DFT results

## Y4PdTe2Se (space group P2/m)
r2SCAN+rVV10 results
electron occupation of the 4d subshell per yttrium atom: 2.1
normalized first moment of the occupied Y 4d projected density of states about E_F: -2.86 eV
electron occupation of the 4d subshell per palladium atom: 9.2
normalized first moment of the occupied Pd 4d projected density of states about E_F: -3.63 eV
electron occupation of the 5s subshell per tellurium atom: 1.6
normalized first moment of the occupied Te 5s projected density of states about E_F: -12.45 eV